Computed values

* TiMo3W2PtAl (Pm): GGA-PBEsol longitudinal acoustic velocity (polycrystalline average) 5.604 km s⁻¹, shear sound speed (polycrystalline) 2.935 km s⁻¹, θD from elastic constants 394.4 K
* spinel titanium disulfide: GGA-PBEsol longitudinal acoustic velocity (polycrystalline average) 5.340 km s⁻¹, shear sound speed (polycrystalline) 3.064 km s⁻¹, θD from elastic constants 383.0 K [experimental value: TiS2 (P-3m1): Debye temperature 234 K (calorimetric, from T^3 term below 7 K, low-temperature heat capacity)]
* Be2Si2As3P (C2): GGA-PBEsol longitudinal acoustic velocity (polycrystalline average) 6.672 km s⁻¹, shear sound speed (polycrystalline) 4.023 km s⁻¹, θD from elastic constants 502.8 K
* Al6Rh3W2Nb (Cmmm): GGA-PBEsol longitudinal acoustic velocity (polycrystalline average) 5.709 km s⁻¹, shear sound speed (polycrystalline) 2.924 km s⁻¹, θD from elastic constants 401.1 K
* body-centered cubic tungsten: SevenNet-0 (machine-learned potential) longitudinal acoustic velocity (polycrystalline average) 4.266 km s⁻¹, shear sound speed (polycrystalline) 1.291 km s⁻¹, θD from elastic constants 173.0 K [experimental value: longitudinal speed of sound 5.319 km/s, transverse speed of sound 2.9 km/s, Debye temperature 388 K (bcc, 0 K, calorimetric)]
* Al2GaIn3AsSb5 (P1): MACE-MPA-0 (machine-learned potential) longitudinal acoustic velocity (polycrystalline average) 3.849 km s⁻¹, shear sound speed (polycrystalline) 2.055 km s⁻¹, θD from elastic constants 216.2 K
* HfZrTi2C2N2 (C2/m): GGA-PBEsol longitudinal acoustic velocity (polycrystalline average) 8.019 km s⁻¹, shear sound speed (polycrystalline) 4.847 km s⁻¹, θD from elastic constants 719.7 K
* TaNa2CsSe3S (Cm): GGA-PBEsol longitudinal acoustic velocity (polycrystalline average) 2.400 km s⁻¹, shear sound speed (polycrystalline) 1.208 km s⁻¹, θD from elastic constants 128.3 K
* Ba3SiO5 (P-43m): PBEsol+D4 longitudinal acoustic velocity (polycrystalline average) 4.836 km s⁻¹, shear sound speed (polycrystalline) 2.412 km s⁻¹, θD from elastic constants 309.1 K
* ordered MoAs0.5P0.5 (Pmc21): HSE longitudinal acoustic velocity (polycrystalline average) 6.657 km s⁻¹, shear sound speed (polycrystalline) 3.743 km s⁻¹, θD from elastic constants 502.2 K
* GaIn5AsPSb4 (Cm): PET-MAD-S 1.6 (machine-learned potential) longitudinal acoustic velocity (polycrystalline average) 3.805 km s⁻¹, shear sound speed (polycrystalline) 2.072 km s⁻¹, θD from elastic constants 218.8 K
* Mo4TiHf3N4 (I4mm): GGA-PBEsol longitudinal acoustic velocity (polycrystalline average) 6.486 km s⁻¹, shear sound speed (polycrystalline) 3.671 km s⁻¹, θD from elastic constants 522.2 K